Computed values

r2SCAN+rVV10 run on alpha-cristobalite SiO2 (101) surface, single silanol coverage 4.9 /nm², reaction O-AlEt2* + OH → O-AlEt(OH)* + Et (ligand's substitution by a radical; following O-H* + AlEt3 → O-AlEt2* + C2H6; the grafted Al is bonded to one O and one OH of the surface), 1.63 nm² cell (remark: not checked against measurements; the surface has already gained unpaired spins) finished: adsorption energy before reaction (negative if bound) = -2.79 eV